HSE06-D3(BJ)//r²SCAN+rVV10 run on α-cristobalite SiO2(101) with 4.9 NH2 per nm², etch step (*O)SiF3 + H2O(g) → *OH + SiF3(OH)(g) (H2O breaking the last Si-O back bond; once the site has reacted with 2 HF), 1.63 nm² cell (remark: the surface is metastable, as it has a lower form) finished: theoretical initial thin-slab band gap including surface states = 6.13 eV, vacuum-aligned HOMO level of the starting slab = -6.96 eV, lowest unoccupied level of the slab relative to the vacuum level before reaction = -0.83 eV, theoretical transition-state bandgap of the thin slab with surface states = 6.03 eV, theoretical electronic gap of the thin product slab (surface states included, no gas-phase products present) = 6.07 eV, highest occupied orbital energy ε_HOMO of the slab relative to E_vac (post-step, any volatile product removed) = -6.80 eV